GaAl2As3 (space group Cc), Cr on Ga's site | r²SCAN with HSE06 band edges | zero-phonon line for hole capture in charge state -1 1.15 eV | Franck-Condon shift d$_{FC}$ for capture of a hole by a center of charge -1 0.14 eV | average phonon energy for hole capture in charge state -1 29 meV | lower bound on the HR factor for hole capture at charge -1 4.6 | classical activation barrier to radiationless hole capture at a centre of charge -1 1.90 eV | photoluminescence peak energy for radiative recombination of a valence-band hole with the defect in charge state -1 1.02 eV
FeSi4As4 (space group P1), O on As's site, site 1a at 0.76 0.66 0.57, in the growth that favours it most | r²SCAN with HSE06 band edges | formation energy E$_{f}$ of the defect with charge +1 for a Fermi level at the top of the valence band 1.54 eV | formation energy E$_{f}$ of the defect with charge 0 for a Fermi level at the top of the valence band 2.84 eV | formation energy E$_{f}$ of the defect with charge -1 for a Fermi level at the top of the valence band 4.19 eV | formation energy E$_{f}$ of the defect with charge -2 for a Fermi level at the top of the valence band 6.11 eV | formation energy E$_{f}$ of the defect with charge -3 for a Fermi level at the top of the valence band 7.97 eV
orthorhombic FeS$_{2}$ (100), S-terminated, with Fe beneath | DFT (r2SCAN) | work function 5.70 eV
scheelite-type CaMoO$_{4}$ (space group No. 88), interstitial H atom | r²SCAN with HSE06 band edges | unpaired electron number in the q = +1 state 0.00 | unpaired electron number in the q = 0 state 1 | unpaired electron number in the q = -1 state 0.00
TlBiSnS$_{3}$ (space group No. 11) | r²SCAN+rVV10 | exfoliation energy normalised by in-plane area 35.8 meV/Å² | energy of exfoliation 98 meV/atom | exfoliation energy without layer relaxation 44.6 meV/Å² | monolayer E$_{vac}$ − E$_{VBM}$ 4.99 eV
Sr2CrReO6 (space group Fm-3m), (111) surface, ending in SrO3 over Re | DFT (r2SCAN) | work function 2.82 eV
MgP2 (space group P43212), (001) surface, ending in Mg over P | DFT (r2SCAN) | mean in-plane tensile surface stress 0.2 N/m
Zn$_{2}$WO$_{4}$ (space group No. 15), vacancy on the Zn sublattice | hybrid DFT (HSE06) | E(1-/0) - E$_{VBM}$ 1.10 eV | E$_{CBM}$ - E(1-/0) 0.77 eV | E(2-/1-) - E$_{VBM}$ 1.19 eV | E$_{CBM}$ - E(2-/1-) 0.68 eV